Q: What does DFT-r2SCAN give for Cs2CaI4 (No. 139)?
A: The shear modulus is 5 GPa and the E is 14 GPa.

Task: estimate the DFT-r2SCAN result for TlSe-type TlInS2.
Answer: shear modulus 13 GPa and E 34 GPa